{"formula": "butane adsorbed on α-cristobalite SiO2(101) with 4.9 single silanols per nm²", "case": "coverage 0.61 per nm², intact", "xc": "HSE06-D3//r²SCAN+rVV10", "remark": "the same calculation in r2SCAN+rVV10 missed its lab check", "ΔE_ads (negative means binding) [eV]": -0.39}
{"formula": "SiMe3(NHSiMe3) adsorbed on bare Ge(100), with buckled dimers (p(2×2))", "case": "coverage 0.78 per nm², intact", "xc": "HSE06-D3//r²SCAN+rVV10", "remark": "the same calculation in r2SCAN+rVV10 missed its lab check", "ΔE_ads (negative means binding) [eV]": -1.04}
{"formula": "HF adsorbed on fluorinated MgO(111), with 13.1 bridging F per nm²", "case": "coverage 1.09 per nm², intact", "xc": "HSE06-D3//r²SCAN+rVV10", "remark": "not checked against measurements", "ΔE_ads (negative means binding) [eV]": -0.16}
{"formula": "atomic F adsorbed on Mo(321) precovered with 5.4 F per nm²", "case": "1.11 nm² cell", "xc": "optB88-vdW//rev-vdW-DF2", "remark": "the same calculation in rev-vdW-DF2 missed its lab check on clean surfaces", "binding energy to the surface (negative if bound) [eV]": -5.12, "E_ads − E_ads(clean surface), positive if weaker [eV]": 0.68}
{"formula": "Rh(acac)(CO)2 adsorbed on Rh(111) precovered with 1.3 acac per nm²", "case": "1.57 nm² cell, acac: acetylacetonate", "xc": "rev-vdW-DF2", "remark": "this method missed its lab check on clean surfaces", "binding energy to the surface (negative if bound) [eV]": -3.21, "E_ads − E_ads(clean surface), positive if weaker [eV]": 0.07}
{"formula": "thiophene adsorbed on bare Cu(111)", "case": "coverage 1.14 per nm², intact", "xc": "rev-vdW-DF2", "remark": "the same calculation in r2SCAN+rVV10 missed its lab check", "ΔE_ads (negative means binding) [eV]": -0.63}
{"formula": "hexafluoroacetylacetone (enol) adsorbed on chlorinated rutile TiO2(110), with 2.6 terminal Cl and 2.6 bridging Cl per nm²", "case": "coverage 0.87 per nm², intact", "xc": "HSE06-D3//r²SCAN+rVV10", "remark": "not checked against measurements; depends on the slab's thickness", "ΔE_ads (negative means binding) [eV]": -1.10}
{"formula": "adsorbed TiCl₄ on bare Ta(110)", "case": "coverage 0.81 per nm², intact", "xc": "r²SCAN+rVV10", "remark": "this method missed its lab check", "ΔE_ads (negative means binding) [eV]": -4.75}
{"formula": "GaMe3 adsorbed on Si(110), with one H on each top Si atom", "case": "coverage 0.80 per nm², intact", "xc": "HSE06-D3//r²SCAN+rVV10", "remark": "not checked against measurements", "ΔE_ads (negative means binding) [eV]": -0.51}
{"formula": "trisilylamine adsorbed on β-Si3N4(0001) with 6.0 F and 6.0 NH per nm²", "case": "coverage 0.67 per nm², intact", "xc": "rev-vdW-DF2//r²SCAN+rVV10", "remark": "not checked against measurements", "ΔE_ads (negative means binding) [eV]": -0.44}
{"formula": "HCHO on (010)-oriented NiSi with a mixed Ni/Si terminating layer (crystal axes chosen so that b < a < c)", "xc": "optB88-vdW//rev-vdW-DF2", "remark": "the same calculation in rev-vdW-DF2 missed its lab check", "binding energy to the surface (negative if bound) [eV]": -2.38, "formation energy taking CH₄(g), H₂O(g) and H₂(g) as reference states [eV]": -0.12}
{"formula": "CF₄ adsorption on Si₀.₅Ge₀.₅(100), each dimer OH-terminated at Si and H-terminated at Ge, in an alternating (zigzag) arrangement along the row", "case": "coverage 0.82 per nm², intact", "xc": "rev-vdW-DF2//r²SCAN+rVV10", "remark": "not checked against measurements; one random arrangement of the alloy", "ΔE_ads (negative means binding) [eV]": -0.17}